CH3OH(ads) → CH2OH(ads) + H(ads) on Mo(110) at a CH2CHCH2 precoverage of 2.7 nm⁻², surface cell area 1.12 nm² by harmonic transition-state theory on r2SCAN+rVV10//rev-vdW-DF2 (remark: the same calculation in rev-vdW-DF2 missed its lab check on clean surfaces' barriers; any barrier to entering the layer is left out) -> log10 of the unblocked reaction probability per gas-surface encounter at 300 °C (no blocking by the layer) -3.4
conversion of Ru(acac)3 adsorbed on Ru(10-11) to surface-bound Ru(CH3C(O)CHC(CH2)O)(acac)2 plus one hydrogen adatom, acac: acetylacetonate by harmonic transition-state theory on rev-vdW-DF2 (remark: this method missed its lab check on barriers; the barrier may be far too high, as the path may not begin at the reactant's lowest pose) -> log10 of the reactive uptake coefficient per gas-surface collision at T = 300 °C 0.0